Simulation summary

* stannite Cu2CdSnS4 [I-42m]: PBEsol+D3(BJ) formation energy -0.52 eV atom⁻¹
* Re2Ti2S7Te [Pm]: r2SCAN+rVV10 (remark: doubtful: it includes the strain energy of another functional's geometry) formation energy -0.98 eV atom⁻¹
* intermetallic Mo3Zn [Pm-3n]: HSE06 hybrid DFT formation energy 0.10 eV atom⁻¹
* La4Ag5Au [Amm2]: PBEsol+D3(BJ) (remark: doubtful: it includes the strain energy of another functional's geometry) formation energy -0.23 eV atom⁻¹
* GaAl5P5N [P3m1]: DFT (PBEsol) formation energy -0.50 eV atom⁻¹
* ErAuAg [I4mm]: r2SCAN meta-GGA formation energy -0.78 eV atom⁻¹
* Cd6Hg2S7Se [P3m1]: DFT (PBEsol) formation energy -0.50 eV atom⁻¹
* intermetallic V2WFe [Fm-3m]: MACE-MPA-0 (machine-learned potential) formation energy -0.06 eV atom⁻¹
* Ca6NAsBi2 [Fm-3m]: r2SCAN meta-GGA formation energy -1.17 eV atom⁻¹
* intermetallic TaNbNiAl [F-43m]: rMS-RPBEl formation energy 0.04 eV atom⁻¹
* intermetallic CoRuNi2Cu8 [I4/mmm]: optB88-vdW (remark: doubtful: it includes the strain energy of another functional's geometry) formation energy 0.11 eV atom⁻¹
* MgPb4Se2Te3 [I4mm]: r2SCAN+rVV10 formation energy -0.63 eV atom⁻¹
* MgWSe4 (magnesium tungsten selenide) [P2/c]: DFT (PBEsol) formation energy -0.42 eV atom⁻¹
* BaLi4Y4 [I4/mmm]: HSE06 hybrid DFT formation energy 0.30 eV atom⁻¹
* ZnPtF6 [P-31c]: DFT-LDA (remark: doubtful: it includes the strain energy of another functional's geometry) formation energy -1.93 eV atom⁻¹
* Pb2HgSnTe4 (lead mercury tin telluride) [P2/m]: r2SCAN meta-GGA formation energy -0.31 eV atom⁻¹
* intermetallic LuRuZn4 [F-43m]: MS2 formation energy -0.33 eV atom⁻¹
* Cd3SnZnTe5 [R3m]: PET-OMat-S (machine-learned potential) formation energy -0.27 eV atom⁻¹
* Al2NiCoIr2Hf2 [P-4m2]: mBEEF (remark: doubtful: it includes the strain energy of another functional's geometry) formation energy -0.93 eV atom⁻¹
* ZrCaP2O8 [C2/m]: RPA@r2SCAN formation energy -2.99 eV atom⁻¹
* intermetallic Au2Cu3NiBi2 [Amm2]: DFT (PBEsol) formation energy 0.11 eV atom⁻¹
* Nb2Co3Ir [R-3m]: MS-B86bl formation energy -0.23 eV atom⁻¹
* intermetallic Rh5Co [P4/mmm]: r2SCAN meta-GGA (remark: doubtful: it includes the strain energy of another functional's geometry) formation energy 0.03 eV atom⁻¹
* intermetallic VCu3 [P6_3/mmc]: rev-vdW-DF2 (remark: not the ground state; doubtful: it includes the strain energy of another functional's geometry) formation energy 0.21 eV atom⁻¹